| Formula | Space group | Functional | Result |
|---|---|---|---|
| orthorhombic In₂RuLa | Cmcm, orthorhombic | r²SCAN | single-crystal elastic constant C11 123 GPa; single-crystal elastic constant C12 36.8 GPa; single-crystal elastic constant C13 83.8 GPa; single-crystal elastic constant C22 130 GPa; single-crystal elastic constant C23 56.0 GPa; single-crystal elastic constant C33 84.3 GPa |
| SrNi(CN)4·5H2O | C2/m | r²SCAN+rVV10 | single-crystal elastic constant C46 -1.0 GPa |
| SrAl4O7 | C2/c | r²SCAN | single-crystal elastic constant C44 61.3 GPa; single-crystal elastic constant C55 49.9 GPa; single-crystal elastic constant C66 32.6 GPa; single-crystal elastic constant C15 7.8 GPa; single-crystal elastic constant C25 5.2 GPa; single-crystal elastic constant C35 -5.8 GPa |
| orthorhombic Cu₃RhY₄ | Pmm2, orthorhombic | r²SCAN | single-crystal elastic constant C44 34.2 GPa; single-crystal elastic constant C55 20.4 GPa; single-crystal elastic constant C66 32.2 GPa |
| tetragonal AgPd₆Co | P4/mmm, tetragonal | r²SCAN | single-crystal elastic constant C11 197 GPa; single-crystal elastic constant C12 155 GPa; single-crystal elastic constant C13 146 GPa; single-crystal elastic constant C33 205 GPa; single-crystal elastic constant C44 68.2 GPa; single-crystal elastic constant C66 79.3 GPa |
| orthorhombic Ni₄Sr₃Li₃N₄ | Immm, orthorhombic | r²SCAN | single-crystal elastic constant C11 104 GPa; single-crystal elastic constant C12 31.8 GPa; single-crystal elastic constant C13 27.5 GPa; single-crystal elastic constant C22 390 GPa; single-crystal elastic constant C23 26.7 GPa; single-crystal elastic constant C33 113 GPa |
| hexagonal Ni₃C | P6₃22, hexagonal | r²SCAN | single-crystal elastic constant C11 328 GPa; single-crystal elastic constant C12 190 GPa; single-crystal elastic constant C13 185 GPa; single-crystal elastic constant C33 315 GPa; single-crystal elastic constant C44 102 GPa |
| tetragonal Mn₄Ta₃Ti | P4/mmm, tetragonal | r²SCAN | single-crystal elastic constant C11 443 GPa; single-crystal elastic constant C12 126 GPa; single-crystal elastic constant C13 116 GPa; single-crystal elastic constant C33 435 GPa; single-crystal elastic constant C44 69.0 GPa; single-crystal elastic constant C66 78.1 GPa |
| tetragonal Mg₄CaSi₃ | P4/mmm, tetragonal | r²SCAN | single-crystal elastic constant C11 121 GPa; single-crystal elastic constant C12 19.3 GPa; single-crystal elastic constant C13 30.6 GPa; single-crystal elastic constant C33 129 GPa; single-crystal elastic constant C44 37.7 GPa; single-crystal elastic constant C66 32.8 GPa |
| monoclinic NH₅VBP₂O₉ | P2₁/c, monoclinic | r²SCAN+U | single-crystal elastic constant C46 22.9 GPa |
| orthorhombic InPdTi | Cmcm, orthorhombic | r²SCAN | single-crystal elastic constant C44 70.9 GPa; single-crystal elastic constant C55 35.9 GPa; single-crystal elastic constant C66 69.8 GPa |
| HfP2S7 | Fddd | r²SCAN+rVV10 | single-crystal elastic constant C44 19.1 GPa; single-crystal elastic constant C55 12.6 GPa; single-crystal elastic constant C66 12.1 GPa |